Calculated properties

When the reaction Mo(PhEt)2 → C16H19Mo* + H* (by C-H scission, on the surface's metal atoms; Mo(PhEt)2 = bis(ethylbenzene)molybdenum) on bare TaN(100), cubic phase, distorted (surface cell area 1.54 nm²) is calculated with optB88-vdW//r2SCAN+rVV10 (remark: r2SCAN+rVV10 missed its lab check on barriers; a higher saddle may lie on the way; a structure isn't fully relaxed; its electronic state is in doubt; the ideal slab's distortion is peculiar to this cell), the ΔE‡ relative to the separated reactants is -0.90 eV. We ran r2SCAN+rVV10 on a full inhibitor layer of dichlorodimethylsilane (bound by SiMe2Cl2 → SiC2H6Cl* + Cl*) on bare Cu(111) (1.48 nm² cell, 2.0 molecules per nm²) (remark: this layer may not form) and found that its average silicon–copper distance for the bonds that attach the adsorbate to the surface is 2.48 Å, its average chlorine–copper distance for the bonds that attach the adsorbate to the surface is 2.57 Å, its mean fragment charge (Bader) for the largest adsorbed piece of a molecule is -0.04 e and its difference in cell dipole moment, inhibited minus uninhibited surface (positive if its positive end points outward) is 0.43 e Å. We ran r2SCAN+rVV10 on the reaction Hf(NMe2)4 → C8H23HfN4* + H* (by C-H scission; Hf(NMe2)4 = tetrakis(dimethylamido)hafnium) at a full inhibitor layer of (tert-butyl)(dimethylamino)dimethylsilane (bound by SiMe2(tBu)(NMe2) → SiC8H20N* + ½ H2; 2.0 per nm²), less one molecule per cell, on pristine W(110) (surface cell area 1.48 nm²) (remark: an unconfirmed saddle) and found that its QTAIM charge of the reacting W atom at the transition state is 0.16 e, its QTAIM charge of the reacting C atom at the transition state is 0.05 e and its QTAIM charge of the reacting H atom at the transition state is -0.10 e. We ran transition-state theory on optB88-vdW//r2SCAN+rVV10 on tris(methylcyclopentadienyl)yttrium adsorbed on amorphous Si$_{3}$N$_{4}$ surface with 4.3 NH$_{2}$ nm⁻² and 4.3 NH nm⁻² (1.16 nm² periodic slab, gas held at 10 Pa) (remark: not checked against measurements; one patch of a glass that a learned potential made; the reference surface relaxed to a lower form; the slab has a lower form) and found that its common logarithm of the fraction of sites occupied by the intact molecule at equilibrium at 250 °C, disregarding reactions is -0.2. We ran rev-vdW-DF2//r2SCAN+rVV10 on the reaction Ru(tmm)(CO)3 → Ru(tmm)(CO)2* + CO* (Ru(tmm)(CO)3 = tricarbonyl(trimethylenemethane)ruthenium) at a full inhibitor layer of butyltrihydroxysilane (bound by Si(nBu)(OH)3 → SiC4H11O3* + ½ H2; 5.1 per nm²) on pristine Ru(0001) (surface cell area 1.57 nm²) (remark: not checked against measurements; a structure isn't fully relaxed; from a constrained structure, not a true saddle; the inhibitors move aside, over an unknown barrier) and found that its ΔE‡ relative to the separated reactants is 5.61 eV, its activation barrier from the adsorbed state is 5.94 eV and its shift of the transition-state energy by the inhibitor, inhibited less uninhibited surface, each at its best site is 8.95 eV. We ran r2SCAN+rVV10 on the reaction Si(OH)(OtBu)3 → Si(OH)(OtBu)2* + OtBu* (Si(OH)(OtBu)3 = tris(tert-butoxy)(hydroxy)silane) at a full inhibitor layer of butanethiol (bound by BuSH → C4H9S* + ½ H2; 5.9 per nm²), less one molecule per cell, on pristine Mo(110) (surface cell area 1.54 nm²) (remark: not checked against measurements; a structure isn't fully relaxed; a surface atom is drawn up, over an unknown barrier; from a constrained structure, not a true saddle; the inhibitors move aside, over an unknown barrier) and found that its ΔE‡ relative to the separated reactants is 8.08 eV, its activation barrier from the adsorbed state is 8.85 eV and its shift of the transition-state energy by the inhibitor, inhibited less uninhibited surface, each at its best site is 9.76 eV. We ran r2SCAN+rVV10 on the reaction Ge-H* + SiHCl3 → Ge-Cl* + SiH2Cl2 on 2×1-reconstructed Ge(100) with both atoms of each dimer terminated by one H apiece (surface cell area 1.28 nm²) (remark: this method missed its lab check on barriers) and found that its activation barrier from the adsorbed state is 1.40 eV and its ΔE‡ relative to the separated reactants is 1.09 eV. We ran transition-state theory on HSE06-D3(BJ)//r2SCAN+rVV10 on tetrakis(dimethylamido)hafnium adsorbed on a full inhibitor layer of butylphosphonic acid (bound by BuPO3H2 + OH* → PC4H10O3* + H2O; 3.4 per nm²), less one molecule per cell, on amorphous MoO3 with 4.1 OH per nm² (a model of molybdenum's native oxide) (1.46 nm² cell) (remark: not checked against measurements; its electronic state is in doubt; may be too low, as electrons probably enter the slab's coarsely sampled conduction band; one patch of a glass that a learned potential made; the reference layer relaxed to a lower form; with estimated vibrations) and found that its Arrhenius E$_{des}$ for intact molecular desorption at 250 °C is 1.47 eV, its common logarithm of k$_{des}$ in s⁻¹ for the molecularly adsorbed species leaving intact at 150 °C is 2.8, its common logarithm of k$_{des}$ in s⁻¹ for the molecularly adsorbed species leaving intact at 250 °C is 6.2 and its common logarithm of k$_{des}$ in s⁻¹ for the molecularly adsorbed species leaving intact at 350 °C is 8.5. We ran transition-state theory on rev-vdW-DF2//r2SCAN+rVV10 on MoCl5 adsorbed on a full inhibitor layer of aniline (bound by aniline → C6H6N* + H*; 3.6 per nm²), less one molecule per cell, on clean CoSi$_{2}$(111) terminated by a Si-Co-Si trilayer (1.10 nm² periodic slab, gas held at 10 Pa) (remark: not checked against measurements; with estimated vibrations) and found that its common logarithm of the fraction of sites occupied by the intact molecule at equilibrium at 400 °C, disregarding reactions is -2.0. We ran transition-state theory on r2SCAN+rVV10 on the reaction MoH2(C5H5)* + H2 → MoH3(C5H5)* + H* (with that H on an atom that held the fragment) on hydroxylated monoclinic ZrO2(-111), with 4.5 bridging OH per nm², carrying the product of O-H* + MoCp2H2 → O-MoH2(C5H5)* + CpH (1.33 nm² cell, gas at 10 Pa) (remark: not checked against measurements; a higher saddle may lie on the way; an unconfirmed saddle; from a constrained structure, not a true saddle) and found that its E$_{a}$(from adsorbed state, 250 °C) in the Arrhenius rate law is 0.55 eV, its log10 of the pre-exponential factor for the reaction from the adsorbed state in s⁻¹ at 250 °C is 11.2, its log10 of the rate constant from the adsorbed state in s⁻¹ at 250 °C is 5.9, its log10 k$_{r}$ (reverse reaction, k$_{r}$ in s⁻¹) at 250 °C is 3.6 and its log10 of the forward turnover frequency in s⁻¹ at 250 °C, neglecting the reverse reaction is -1.9. When the reaction Ru(EtCp)2 → C14H17Ru* + H* (by C-H scission; Ru(EtCp)2 = bis(ethylcyclopentadienyl)ruthenium) at a full inhibitor layer of acetic acid (bound by AcOH + OH* → C2H3O2* + H2O; 3.8 per nm²), less one molecule per cell, on Ru(0001) surface covered by disordered RuO$_{2}$ with 3.8 OH/nm² (Ru native-oxide model) (1.57 nm² periodic slab, gas held at 10 Pa) is calculated with transition-state theory on r2SCAN+rVV10 (remark: not checked against measurements; from a constrained structure, not a true saddle; one patch of a glass that a learned potential made; the reference layer relaxed to a lower form; with estimated vibrations), the E$_{a}$(from adsorbed state, 250 °C) in the Arrhenius rate law is 1.48 eV, the log10 of the pre-exponential factor for the reaction from the adsorbed state in s⁻¹ at 250 °C is 13.5, the log10 of the rate constant from the adsorbed state in s⁻¹ at 250 °C is -0.7, the log10 k$_{r}$ (reverse reaction, k$_{r}$ in s⁻¹) at 250 °C is 6.1 and the log10 of the forward turnover frequency in s⁻¹ at 250 °C, neglecting the reverse reaction is -6.4. When the reaction Ru(CO)3(C4H5)* + H2 → Ru(CO)2(C4H5)(H2)* + CO on wurtzite CoO(0001) with 5.7 bridging OH per nm² (a model of cobalt's native oxide), carrying the product of Ru(tmm)(CO)3 → C7H5O3Ru* + H* (by C-H scission, and then H2O leaves to the gas, taking the surface's OH with it) (surface cell area 1.40 nm²) is calculated with rev-vdW-DF2//r2SCAN+rVV10 (remark: not checked against measurements; a lower path may exist; the precursor's own reaction is doubtful; this method nearly closes the oxide's gap), the activation barrier from the adsorbed state is 1.29 eV and the ΔE‡ relative to the separated reactants is 1.32 eV. When the reaction [C5H7O2]* + Hf(NMe2)4 → NMe2* + [C5H7O2]Hf(NMe2)3* (Hf(NMe2)4 = tetrakis(dimethylamido)hafnium) at a full inhibitor layer of acetylacetone (enol) (bound by Hacac + OH* → C5H7O2* + H2O; 3.6 per nm²) on a-Al$_{2}$O$_{3}$ (7.2 OH/nm²) (1.11 nm² periodic slab, gas held at 10 Pa) is calculated with transition-state theory on r2SCAN+rVV10 (remark: not checked against measurements; from a constrained structure, not a true saddle; one patch of a glass that a learned potential made; the product can fall back, so it assumes a further step that takes 1 s; the slab has a lower form; the top may be a constrained point on the way into the layer; with estimated vibrations), the log10 of the net turnover frequency in s⁻¹ at 150 °C, neglecting competing reactions is -25.1 and the log10 of the net turnover frequency in s⁻¹ at 250 °C, neglecting competing reactions is -21.5. We ran transition-state theory on HSE06-D3(BJ)//r2SCAN+rVV10 on the reaction [C8H17O3P]H* + Hf(NMe2)4 → [C8H17O3P]Hf(NMe2)3* + HNMe2 (Hf(NMe2)4 = tetrakis(dimethylamido)hafnium) at a full inhibitor layer of octylphosphonic acid (bound by OctPO3H2 + OH* → PC8H18O3* + H2O; 4.1 per nm²), less one molecule per cell, on a-SiO$_{2}$ (4.1 OH/nm²) (1.45 nm² periodic slab, gas held at 10 Pa) (remark: not checked against measurements; a higher saddle may lie on the way; an unconfirmed saddle; one patch of a glass that a learned potential made; the reference layer relaxed to a lower form; the separated products may be too high; the slab has a lower form; with estimated vibrations) and found that its log10 of the net turnover frequency in s⁻¹ at 150 °C, neglecting competing reactions is 0.4, its log10 of the net turnover frequency in s⁻¹ at 250 °C, neglecting competing reactions is -0.3 and its log10 of the net turnover frequency in s⁻¹ at 350 °C, neglecting competing reactions is -0.7. We ran rev-vdW-DF2//r2SCAN+rVV10 on the reaction O-H* + HfCl4 → O-HfCl3* + HCl at a full inhibitor layer of dichlorodimethylsilane (bound by SiMe2Cl2 + H* → SiC2H6Cl* + HCl; 3.3 per nm²), less one molecule per cell, on a-HfO$_{2}$ (6.7 OH/nm²) (surface cell area 1.19 nm²) (remark: not checked against measurements; one patch of a glass that a learned potential made) and found that its ΔE‡ relative to the separated reactants is 0.12 eV, its activation barrier from the adsorbed state is 1.00 eV, its shift of the transition-state energy by the inhibitor, inhibited less uninhibited surface, each at its best site is 1.43 eV, its reaction energy to the adsorbed products, relative to the separated reactants is -0.20 eV and its E(separated products) − E(separated reactants) is -0.10 eV. When the reaction O-H* + Si(nPr)(OMe)3 → O-Si(nPr)(OMe)2* + MeOH (Si(nPr)(OMe)3 = trimethoxy(propyl)silane) on amorphous WO$_{3}$ slab with a surface OH density of 4.1 per nm², modeling the native oxide on tungsten (1.46 nm² periodic slab, gas held at 10 Pa) is calculated with transition-state theory on rev-vdW-DF2//r2SCAN+rVV10 (remark: this method missed its lab check on sticking probabilities; a higher saddle may lie on the way; an approximate top, which may be no true saddle; one patch of a glass that a learned potential made; with estimated vibrations), the log10 of the net turnover frequency in s⁻¹ at 150 °C, neglecting competing reactions is -1.2, the log10 of the net turnover frequency in s⁻¹ at 250 °C, neglecting competing reactions is -1.9, the log10 of the net turnover frequency in s⁻¹ at 350 °C, neglecting competing reactions is -2.3 and the log10 of the net turnover frequency in s⁻¹ at 450 °C, neglecting competing reactions is -2.6.